Simulation summary

According to DFT-r2SCAN, the Vac_{O}–Ca_{Hf} pair in monoclinic HfO2 [P2_1/c, monoclinic] (charge 0, on the O site with 3 Hf at 2.04 to 2.14 Å, atom: O with 2 Hf at 1.97 to 2.06 Å and 1 Ca at 2.19 Å, 2.2 Å from the defect) has a net Bader charge on O in the ground state of -1.29 e and a change in O Bader charge relative to the perfect crystal of 0.00 e.